First-principles data

Within r2SCAN+rVV10, the (210) surface of Ba$_{6}$S$_{8}$Zr (space group Fm$\bar{3}$m) (Ba$_{2}$S$_{2}$ (out of Ba$_{4}$S$_{2}$) termination above S, from the bulk band edges) is found to have a VBM depth below vacuum of 4.97 eV.
Ni on Cu's site in stannite Cu2CdSiTe4 (space group I-42m) was studied in r2SCAN+rVV10 with HSE06 band edges, where its zero-phonon energy for electron capture at a centre of charge +1 equals 0.93 eV, its Franck-Condon shift d$_{FC}$ for capture of an electron by a center of charge +1 equals 0.07 eV, its PL peak position for radiative electron capture by the +1 charge state equals 0.85 eV and its emission FWHM at room temperature for electron capture in charge state +1 equals 0.15 eV.
Within r2SCAN with HSE06 band edges, F on O's site in strontianite (SrCO3) (space group Pnma) (site 4c at 0.1 0.25 0.59) (remark: further charges may be stable) is found to have an ε(+/0) − E$_{v}$ of 3.37 eV, an E$_{c}$ − ε(+/0) of 3.07 eV, an ε(0/-) − E$_{v}$ of 3.38 eV and an E$_{c}$ − ε(0/-) of 3.06 eV.
Within r²SCAN, the (001) surface of Ge$_{6}$Y$_{5}$ (space group Cmmm) (a half layer of Y$_{2}$Ge$_{4}$ termination above Y$_{3}$Ge$_{2}$) is found to have a work function of 3.30 eV.
Germanium substituting for arsenic ($\mathrm{Ge_{As}}$) in orthorhombic As$_{2}$Si (site 4h at 0.1 0.61 0.5) was studied in r2SCAN+rVV10 with HSE06 band edges, where its number of singly occupied orbitals in the 0 charge state equals 1 and its number of singly occupied orbitals in the -1 charge state equals 0.00.
Zn on Al's site next to interstitial H in α-Al2O3 (space group R-3c) was studied in PBE0, where its E$_{b}$ (isolated defects minus complex) for $\mathrm{Zn_{Al}}^{•}$ + $\mathrm{H_{i}}^{•}$ -> ($\mathrm{Zn_{Al}}$–$\mathrm{H_{i}}$)$^{••}$ equals 0.28 eV, its E$_{b}$ (isolated defects minus complex) for $\mathrm{Zn_{Al}}^{×}$ + $\mathrm{H_{i}}^{•}$ -> ($\mathrm{Zn_{Al}}$–$\mathrm{H_{i}}$)$^{•}$ equals 0.44 eV, its E$_{b}$ (isolated defects minus complex) for $\mathrm{Zn_{Al}}$′ + $\mathrm{H_{i}}^{•}$ -> ($\mathrm{Zn_{Al}}$–$\mathrm{H_{i}}$)$^{×}$ equals 0.89 eV and its E$_{b}$ (isolated defects minus complex) for $\mathrm{Zn_{Al}}$′ + $\mathrm{H_{i}}$′ -> ($\mathrm{Zn_{Al}}$–$\mathrm{H_{i}}$)′′ equals -0.20 eV.
Within r2SCAN with HSE06 band edges, Si on As's site in AlAsO4 (space group P3121) (remark: further charges may be stable) is found to have an emission FWHM at room temperature for electron capture in charge state 0 of 0.77 eV.
Within r2SCAN+U, InV3O8 (space group P1) is found to have a volume per atom of 12.4 Å^3/atom.